Calculated properties

compound  space group  functional  average Bader charge of Y [e]  average Bader charge of Zr [e]  average Bader charge of Fe [e]  average Bader charge of B [e]
B4 Fe6 Y1 Zr1  #47  DFT (r2SCAN)  1.63  1.71  -0.02  -0.81